a-SiO<sub>2</sub> slab with 4.1 surface OH per nm², reaction O-H* + Ru(EtCp)2 → O-Ru(EtCp)* + EtCpH (Ru(EtCp)2 = bis(ethylcyclopentadienyl)ruthenium) at a full inhibitor layer of acetylacetone (enol) (bound by Hacac → C5H7O2* + H*; 0.7 per nm²), 1.45 nm² surface unit cell, gas-phase pressure of 10 Pa; transition-state theory on ωB97M-V//r2SCAN+rVV10 (remark: not checked against measurements; one patch of a glass that a learned potential made; the product can fall back, so it assumes a further step that takes 1 s; the slab has a lower form; with estimated vibrations); log10 of the net rate per site in s⁻¹, ignoring competing reactions (150 °C): -17.9; log10 of the net rate per site in s⁻¹, ignoring competing reactions (250 °C): -16.5; log10 of the net rate per site in s⁻¹, ignoring competing reactions (350 °C): -14.2
bare TiN(100), bis(ethylcyclopentadienyl)ruthenium adsorbed on a full inhibitor layer of butanal (bound by butanal → C4H7O* + ½ H2; 5.6 per nm²), 1.78 nm² cell; r2SCAN+rVV10 (remark: not checked against measurements); molecular adsorption energy (negative if bound): -0.83 eV
O vacancy defect near the interface of an amorphous SiO<sub>2</sub> film with a β-Ga<sub>2</sub>O<sub>3</sub>(-201) substrate, 1.0 Å into the β-Ga2O3 from interface 1, total charge 0, reaction: the O vacancy + H2 → 2 H on its cations; HSE06 (remark: one path at one site in one model; not checked against measurements); energy of the initial state relative to the neutral site alone and H2 in the gas: 0.11 eV; energy of the transition state relative to the neutral site alone and H2 in the gas: 1.95 eV; energy of the final state relative to the neutral site alone and H2 in the gas: -0.09 eV
silver (Fm-3m), free-standing (110) nanofilm (thickness 0.44 nm), 3-atomic-layer film with current flowing along [1-10] at 300 K; RPBE on rescaled r2SCAN geometries (remark: not checked against measurements); ballistic conductance per width (Fermi level shifted by -0.2 eV): 5.22 G₀/nm; ballistic conductance per width (Fermi level shifted by -0.1 eV): 5.27 G₀/nm; ballistic conductance per width (Fermi level shifted by +0.1 eV): 5.48 G₀/nm; ballistic conductance per width (Fermi level shifted by +0.2 eV): 5.33 G₀/nm
a free-standing (0001) film of 7 cation layers cut from wurtzite (P63mc) AlN, 2×2 cell, with 3 × (OH⁻ added on the positive face and H⁺ added on the negative face) per 33 Å² cell; r2SCAN+rVV10 (remark: not checked against measurements; sensitive to the arrangement of H); vacuum level at the polarization's positive face minus that at its negative face: 1.87 eV
CHNH<sub>2</sub>* → CHNH* + H* on Hf/N-terminated HfN(100); harmonic transition-state theory on rev-vdW-DF2 (remark: this method missed its lab check on barriers); log10 of the forward rate constant in s⁻¹ (200 °C): 9.1; log10 of the forward rate constant in s⁻¹ (300 °C): 9.8; log10 of the forward rate constant in s⁻¹ (400 °C): 10.4
N on O's site in amorphous In-Ga oxide (In:Ga = 3:1), at an O site originally bonded to Ga at 1.93 Å, Ga at 1.93 Å, In at 2.13 Å; r2SCAN (remark: a learned potential made the glass; not checked against measurements, and a related check on crystals missed; one site in one model); transition level above valence band (+1/-1): 1.07 eV
titanium trialuminide (I4/mmm), randomly distributed substitutional Ti on Al sites, tetragonal D022, Al-site defect fraction 16%, equivalent to 12.0 in every 100 lattice sites; PBEsol; typical distance from Ti to the nearest Ti: 2.80 Å; typical distance from Ti to the nearest Al: 2.72 Å; typical distance from Al to the nearest Al: 2.74 Å
AlFI2 adsorbed on Al/Ir-terminated IrAl(110); detailed balance with unit sticking on r2SCAN+rVV10//rev-vdW-DF2 (remark: the same calculation in rev-vdW-DF2 missed its lab check on binding energies; some starts fell apart, so it may be short-lived); log10 of the desorption rate constant in s⁻¹ (200 °C): -19.4; log10 of the desorption rate constant in s⁻¹ (300 °C): -13.1; log10 of the desorption rate constant in s⁻¹ (400 °C): -8.6
bare non-crystalline InGaZnO<sub>4</sub>, surface Zn atom (bonded to 3 O, and to Cl of the adsorbate; 1.5 Å below the adsorbate-free surface's top heavy atom; one of 2 alike) beside reacted SiMe3Cl (split into C3H9Si (on O) and Cl (on Zn)), θ = 0.86 nm⁻²; PBEsol ΔSCF on r2SCAN+rVV10 geometries (remark: its lab check passed, but had no case like this; one small patch, and a learned potential made the glass; other products may be lower); core-level Zn 2p3/2 binding-energy shift (relative to the substrate's own line): 0.33 eV
amorphous InGaZnO_x (In/Ga/Zn molar ratio 1/3/2), Ga atom (bonded to 4 O; 3.94 Å from the defect) at interstitial H (charge -1; as H on metal; nearest metals Ga at 1.5 Å, Zn at 2.6 Å, Ga at 3.0 Å, Ga at 3.0 Å and Ga at 3.1 Å); r2SCAN (remark: not checked against measurements; a learned potential made the glass; usually not the lowest form at this charge; without the cell's charged background, about 0.2 eV higher per unit of positive charge; with the core hole its sign may differ); initial-state Ga 1s binding-energy shift (relative to its element's mean in the defect-free film): -0.10 eV; initial-state Ga 1s binding-energy shift (relative to the same atom without the defect): 0.05 eV
single Rh adatom at an A-type step on Rh(111) with 50% Si in the edge row, at every other site; RPBE (remark: the adatom is metastable, as it's lower once it enters or rearranges the surface; the added element's arrangement is assumed); energy at the step's foot relative to the terrace: -1.216 eV